With ωB97X-D3(BJ), we obtain for the transition state of the gas-phase protolysis WHCl5 + H2 → WH2Cl4 + HCl (singlet path) a H···Cl separation in the nascent bond of 1.50 Å and a Mayer bond order (MBO) of the H–Cl bond being formed of 0.52. Calculations on the transition state of the gas-phase protolysis Sn(CH3O)3Cl + CH3OH → Sn(CH3O)4 + HCl (singlet path) with ωB97X-D3(BJ) yield a H···Cl separation in the nascent bond of 1.43 Å and a Mayer bond order (MBO) of the H–Cl bond being formed of 0.69. Calculations on the activated complex in the gas-phase protolytic reaction between NbCl5 and CH3CH2OH that yields Nb(CH3CH2O)Cl4 and HCl (on the singlet surface) with ωB97X-D3(BJ) yield a H···Cl separation in the nascent bond of 1.44 Å and a Mayer bond order (MBO) of the H–Cl bond being formed of 0.65.